Simulation summary

1. C6H9F6NdO9 (space group P-1): DFT-HSE06 (remark: 4f levels left out) calculated direct gap Eg^dir 6.46 eV
2. RbK2LiCl4 (space group Cmcm): DFT-HSE06 calculated direct gap Eg^dir 6.36 eV, calculated band gap with SOC 6.34 eV
3. Sn2Ir2TiHfLi2 (space group P-4m2): DFT-HSE06 calculated direct gap Eg^dir 2.09 eV, calculated band gap with SOC 1.73 eV, calculated smallest direct gap including spin–orbit coupling (SOC) 2.04 eV
4. Rb2TeI4Br2 (space group C2/m): r2SCAN+rVV10 calculated direct gap Eg^dir 2.00 eV, calculated band gap with SOC 1.57 eV
5. ZrCuAgS3 (space group Pnma): DFT-HSE06 calculated direct gap Eg^dir 1.36 eV, calculated band gap with SOC 1.36 eV
6. ZnTlKF6 (space group P-31c): DFT-HSE06 calculated direct gap Eg^dir 5.22 eV, calculated band gap with SOC 5.14 eV, calculated smallest direct gap including spin–orbit coupling (SOC) 5.22 eV
7. TlFe(PO4)2 (space group C2/m): DFT-HSE06 calculated direct gap Eg^dir 3.44 eV, calculated band gap with SOC 3.32 eV
8. Mn3Li2GeO8 (space group C2/m): DFT-HSE06 calculated direct gap Eg^dir 2.45 eV
9. ReRb2Cs3O6 (space group C2/m): DFT-HSE06 calculated direct gap Eg^dir 3.62 eV, calculated band gap with SOC 3.55 eV, calculated smallest direct gap including spin–orbit coupling (SOC) 3.58 eV
10. CaNH (space group Pnma): DFT-HSE06 calculated direct gap Eg^dir 2.67 eV, calculated band gap with SOC 2.67 eV
11. pyrochlore Mn2Yb2O7: DFT-HSE06 calculated direct gap Eg^dir 2.72 eV
12. PaLuRa2O6 (space group Fm-3m): DFT-r2SCAN calculated direct gap Eg^dir 3.67 eV, calculated band gap with SOC 3.31 eV